Computed values

## tetragonal La2Pd4Zn3Sn (P-4m2)
DFT-r2SCAN results
volume-normalised absorption cross-section of a small spherical particle in water over 400–700 nm: 25 μm²/μm³
volume-normalised absorption cross-section of a small spherical particle in water over 700–1350 nm: 5.1 μm²/μm³

## monoclinic RbCl4F (C2/c)
r²SCAN+SOC results
spin splitting of the valence band: 0.00 meV
valence-band spin-splitting coefficient α: 0.00 eV Å
CB spin splitting: 0.00 meV
k-linear conduction-band spin-splitting coefficient: 0.00 eV Å

## monoclinic Mg3Au4Ga2 (C2/m)
DFT-r2SCAN results
average Bader charge of Mg: 1.63 e
average Bader charge of Au: -1.33 e
average Bader charge of Ga: 0.22 e

## triclinic Ni2P2Se3S3 (P1)
r²SCAN+rVV10 results
elastic tensor component C45: -0.9 GPa
elastic tensor component C46: 1.9 GPa
elastic tensor component C56: 0.2 GPa